DFT results

intermetallic IrCo, (010)-oriented film, ~8 Å slab cut parallel to {0001} of the hexagonal parent structure, with Ni occupying the outermost Co sites by PBEsol -> mean distance to the nearest neighbour 2.534 Å, height between the outermost atoms 6.231 Å, distance from a replaced site to the nearest atom of the rest of the film 2.540 Å
zirconium zinc nitride Zr2ZnN (space group R-3m), (11-20) surface plane, d_slab = 9.8 Å by r2SCAN -> mean distance to the nearest neighbour 2.344 Å, distance between the film's outermost nuclei 8.168 Å, shortest distance between two atoms 2.081 Å
platinum tin antimonide Pt7SnSb2 (space group I4/mmm), (100) surface plane, d_slab = 4.0 Å by r2SCAN -> mean distance to the nearest neighbour 2.615 Å, distance between the film's outermost nuclei 5.862 Å, shortest distance between two atoms 2.585 Å
intermetallic Ag3Sn (space group P6_3/mmc), (0001) surface plane, d_slab = 7.1 Å by r2SCAN -> mean distance to the nearest neighbour 2.965 Å, distance between the film's outermost nuclei 4.990 Å, shortest distance between two atoms 2.954 Å